DFT results

| crystal | space group | theory | remark | total magnetic moment per atom [μ_B/atom] |
|---|---|---|---|---|
| tetragonal Y2Nb3N | No. 129 | r2SCAN | the magnetic order is undecided | 0.04 |
| trigonal ordered BeSe0.5S0.5 | No. 156 | HSE06 | - | 0.00 |
| trigonal Hf4Ti3In2PbB6N2 | No. 156 | r2SCAN | the magnetic order is undecided | 0.01 |
| triclinic Li11CuMo6O24 | No. 1 | HSE06 | - | 0.00 |
| tetragonal Ta3WSi4As4 | No. 99 | LDA | - | 0.00 |
| Cu4Se5S | Pmmn | r2SCAN | - | 0.00 |
| tetragonal Cs2La2Ti3O10 | No. 139 | r2SCAN+U | - | 0.00 |
| hexagonal ScNi4Si | No. 187 | r2SCAN | - | 0.00 |
| rhombohedral IrPt4 | No. 166 | r2SCAN | - | 0.00 |
| MgZn2As2 | P-3m1 | HSE06 | - | 0.00 |
| tetragonal Y16AlSi11 | No. 81 | r2SCAN | - | 0.00 |
| cubic Mg13In4Al12 | No. 217 | r2SCAN | - | 0.00 |
| trigonal CdP2O6N2H6 | No. 147 | r2SCAN+D4 | - | 0.00 |
| trigonal HoIr2P2 | No. 164 | r2SCAN | 4f moments left out | 0.00 |
| β-HfB2O5 | - | HSE06 | - | 0.00 |
| tetragonal ordered Ge0.25Si0.75 | No. 115 | r2SCAN+rVV10 | - | 0.00 |
| tetragonal Ba9H2F16 | No. 139 | r2SCAN+rVV10 | - | 0.00 |
| FeCo3Pt2 | P2/c | r2SCAN | - | 1.61 |
| TlInP2 | I-42d | r2SCAN+rVV10 | - | 0.00 |
| cubic YbIr3B | No. 221 | r2SCAN | the magnetic order is undecided | 0.13 |
| orthorhombic CaNi2O4 | No. 57 | HSE06 | the magnetic order is undecided | 0.00 |
| rhombohedral CaVO3 | No. 167 | PBEsol | - | 0.00 |
| monoclinic NaLiCaI4 | No. 10 | r2SCAN | - | 0.00 |
| Ra5Ag10HfGe4S20 | I222 | r2SCAN | - | 0.00 |